We ran r²SCAN on Fe5Al in C2/m and found that its volume is 11.9 Å³ per atom.